Simulation summary

Compound	System	Functional	Remark	Result
heavily tellurium-doped AlSb (F-43m, 1.1×10²¹ dopant atoms/cm³ on 6.25% of the antimony sites)	regular array of uncharged dopant atoms, r2SCAN+rVV10-optimized cell of the undoped host, spin-orbit effects omitted	LAK on r2SCAN geometries	the same calculation in HSE06 missed its lab check; the sampled k-points may miss some valleys	Fermi level above the valence band edge 1.909 eV; optical effective mass of the electrons 0.423 m_e; unscreened plasma energy 1.87 eV
substitutionally Nb-doped MgZnO$_{2}$ (Pmc21, 6.25% of Zn sites, 1.3×10²¹ cm⁻³)	periodically doped ordered alloy, neutral impurities, r2SCAN cell parameters from before doping, excluding SOC	TASK on r2SCAN geometries	the same calculation in HSE06 missed its lab check	Fermi level above the valence band edge 4.690 eV; rise of the absorption edge 0.920 eV; optical effective mass of the electrons 0.549 m_e; unscreened plasma energy 1.82 eV
α-Ga2O3 (R-3c) with Cl on 2.08% of the O sites (1.3×10²¹ cm⁻³)	periodic array of neutral dopants, at the undoped r2SCAN lattice, no spin-orbit coupling	r²SCAN	the same calculation in HSE06 missed its lab check	Fermi level above the valence band edge 4.814 eV; optical effective mass of the electrons 0.441 m_e; unscreened plasma energy 2.01 eV
Ta_Ti-doped TiO$_{2}$ anatase (I41/amd) at 3.12% Ti-site occupancy (9.1×10^20 cm^-3)	neutral dopants in a periodic supercell, undoped r2SCAN lattice parameters, without SOC	TASK on r2SCAN geometries	the same calculation in HSE06 missed its lab check	Fermi level above the valence band edge 3.379 eV; optical effective mass of the electrons 0.911 m_e; unscreened plasma energy 1.18 eV